* amorphous InGaZnO4 generated with a cooling rate of 270 K/ps, H atom (of a hydroxyl; nearest O at 0.970 and 2.08 Å; its O has In at 2.14 Å (which has 6 O), In at 2.45 Å (6 O)) at interstitial H (charge -1; as a hydroxyl; nearest metals Zn at 2.5 Å, In at 2.7 Å, Ga at 2.9 Å, In at 3.0 Å and In at 3.0 Å): HSE06 on r2SCAN geometries (remark: such values missed their lab check, which had only other elements; a learned potential made the glass; it may ionize in a larger cell; metals trap two of the electrons, and in HSE06 such forms are almost never as stable as charge +1) ²H quadrupole coupling constant C_Q 0.283 MHz, asymmetry ηQ of the quadrupole coupling tensor 0.03